According to WC, La2Pt5Si2 (space group P4/mmm) (on the lattice of Y2Pt5Si2) (remark: doubtful) has a density of electronic states g(E) within roughly 0.2 eV on either side of the Fermi level of 0.504 states/eV per atom.

According to DFT (LDA), Nb4Ni (space group Fmmm) has a density of electronic states g(E) within roughly 0.2 eV on either side of the Fermi level of 1.010 states/eV per atom.

At the DFT (LDA) level, HfTiNi2Ge4 (space group P4mm) shows a density of electronic states g(E) within roughly 0.2 eV on either side of the Fermi level of 0.684 states/eV per atom.

According to DFT-PBEsol, NbPt3 (space group I4/mmm) (-1.2% biaxial strain in the (001) plane) (remark: doubtful: the average over energy may be far from the value at the Fermi level itself, and can even change the other way) has a density of electronic states g(E) within roughly 0.2 eV on either side of the Fermi level of 0.517 states/eV per atom.

At the DFT (LDA) level, MnNi2 (space group Immm) (remark: not the ground state) shows a density of electronic states g(E) within roughly 0.2 eV on either side of the Fermi level of 1.658 states/eV per atom, an average Fermi velocity of 2.045 10⁵ m/s, a spin polarization ratio near the Fermi energy of 45.94 % and a largest single-site spin moment (m_max) of 1.336 Bohr magnetons.

At the DFT-PBEsol level, TiCo5 (space group Cm) shows a density of electronic states g(E) within roughly 0.2 eV on either side of the Fermi level of 0.968 states/eV per atom, a spin polarization ratio near the Fermi energy of -28.43 %, a polycrystalline shear modulus in the Voigt-Reuss-Hill approximation of 87.97 GPa, a VRH Young's modulus of 232.7 GPa, a largest single-site spin moment (m_max) of 1.271 Bohr magnetons and a Poisson's ratio (Voigt–Reuss–Hill average) of 0.322.

According to DFT (LDA), AsS2 (space group P63/mmc) has a density of electronic states g(E) within roughly 0.2 eV on either side of the Fermi level of 0.486 states/eV per atom and a ΔE relative to C2/m of 305.4 meV atom⁻¹.

According to r²SCAN+D3(BJ), NbMoS4 (space group P2/m) has a density of electronic states g(E) within roughly 0.2 eV on either side of the Fermi level of 0.551 states/eV per atom.